DFT results

With r2SCAN, we obtain for Ge4W3N9 (P-6m2) an optical transmission window width above the lowest-energy plasmon of 0.30 eV, a width of the photon-energy interval showing hyperbolic behaviour of 0.49 eV, a CIELAB chroma C*_ab of 3, a L* value of 58, an a* value of -2 and a b* value of 2. With r2SCAN, we obtain for Ta2O3F3 (Pmmn) a ΔE_f of -3.23 eV per atom.